gamma-InSe (space group R3m) was studied in a fit to the RPA's screening (on r2SCAN's bands), where its inverse screening length equals 1.16 Å⁻¹.
Na2SbBr5 (space group C2) was studied in a fit to the RPA's screening (on r2SCAN's bands), where its inverse screening length equals 1.10 Å⁻¹.
Within a fit to the RPA's screening (on r2SCAN's bands), SiC (space group Pbam) is found to have an inverse screening length of 1.42 Å⁻¹.
SrHf(BO3)2 (space group R-3) was studied in a fit to the RPA's screening (on r2SCAN's bands), where its inverse screening length equals 1.43 Å⁻¹.
tetragonal Sr₂AuScO₄ (space group I4/mcm) was studied in a fit to the RPA's screening (on r2SCAN's bands), where its inverse screening length equals 1.34 Å⁻¹.
BeGeO3 (space group Aem2) was studied in a fit to the RPA's screening (on r2SCAN's bands), where its inverse screening length equals 1.39 Å⁻¹.
monoclinic BaPbAl₄O₈ (space group P2₁) was studied in a fit to the RPA's screening (on r2SCAN's bands), where its inverse screening length equals 1.31 Å⁻¹.
Within a fit to the RPA's screening (on r2SCAN's bands), monoclinic GaAlO₃ (space group C2/m) is found to have an inverse screening length of 1.47 Å⁻¹.
Within a fit to the RPA's screening (on r2SCAN's bands), tetragonal Cs₂CdTiO₄ (space group I4̄) is found to have an inverse screening length of 1.30 Å⁻¹.
Within a fit to the RPA's screening (on r2SCAN's bands), rhombohedral ordered Mg₀.₅Hg₀.₅O (space group R3̄m) is found to have an inverse screening length of 1.35 Å⁻¹.
Within a fit to the RPA's screening (on r2SCAN's bands), tetragonal ordered In₀.₂Al₀.₈Sb (space group I4̄) is found to have an inverse screening length of 1.12 Å⁻¹.
Within a fit to the RPA's screening (on r2SCAN's bands), tetragonal BaLa₂ZnO₅ (space group I4/mcm) is found to have an inverse screening length of 1.41 Å⁻¹.
tetragonal ordered BeTe₀.₂₅Se₀.₇₅ (space group I4̄2m) was studied in a fit to the RPA's screening (on r2SCAN's bands), where its inverse screening length equals 1.26 Å⁻¹.
tetragonal ordered Ge₀.₇₅Si₀.₂₅S₂ (space group P4̄) was studied in a fit to the RPA's screening (on r2SCAN's bands), where its inverse screening length equals 1.24 Å⁻¹.
Within a fit to the RPA's screening (on r2SCAN's bands), orthorhombic MgBe₃O₄ (space group Pmn2₁) is found to have an inverse screening length of 1.49 Å⁻¹.
CsGeTe2 (space group P21/c) was studied in a fit to the RPA's screening (on r2SCAN's bands), where its inverse screening length equals 1.07 Å⁻¹.